Calculated properties

ordered Hf0.5Zr0.25Ti0.25N [P4mm]; r2SCAN+SOC; average DOS within approximately ±0.2 eV of the Fermi level 0.354 states/eV per atom